Task: estimate the LDA result for Ba3Cr2O8 [R-3m] (+2.25% biaxial strain in the (10-10) plane).
Answer: density of states within about 0.4 eV of the Fermi level 0.404 states/eV per atom, spin polarisation near the Fermi level 92.29 %, largest spin moment on one atom 0.840 μB, energy relative to the unstrained cell 6.846 meV/atom and mean in-plane stress, positive in tension 3.117 GPa

Q: What does r²SCAN give for CuPtF6 [P-31c]?
A: The density of states within about 0.4 eV of the Fermi level is 0.340 states/eV per atom, the spin polarisation near the Fermi level is -99.86 % and the largest spin moment on one atom is 0.802 μB.

Task: estimate the LDA+SOC result for Pd$_2$PuSi$_2$ [I4/mmm, no. 139] (+2.4% isotropic strain within the (110) plane).
Answer: density of states within about 0.4 eV of the Fermi level 1.327 states/eV per atom, largest spin moment on one atom 4.474 μB and largest orbital moment on one atom, in size 2.805 μB

Task: estimate the optPBE-vdW result for Co$_{10}$RhRu$_5$ [C222, no. 21].
Answer: density of states within about 0.4 eV of the Fermi level 1.503 states/eV per atom, spin polarisation near the Fermi level -0.67 % and largest spin moment on one atom 1.004 μB